- Ba-Ca-Mg compound BaCa6Mg6 (Immm): r²SCAN 5p orbital population per Ba atom (occupied states) 6.0, occupied Ba 5p band centre relative to E_F -14.41 eV
- CrCoRh6 (P4/mmm): r²SCAN average volume of chromium atoms by Bader partitioning 9.4 Å3, average volume of cobalt atoms by Bader partitioning 10.2 Å3, average volume of rhodium atoms by Bader partitioning 14.6 Å3
- yttrium platinum zinc silicide (Y2Pt4ZnSi3) (P-4m2): r²SCAN average volume of yttrium atoms by Bader partitioning 14.9 Å3, average volume of platinum atoms by Bader partitioning 23.8 Å3, average volume of zinc atoms by Bader partitioning 12.3 Å3, average volume of silicon atoms by Bader partitioning 12.1 Å3
- scandium oxide (Sc6O) (Pnma): r²SCAN incompressibility 71 GPa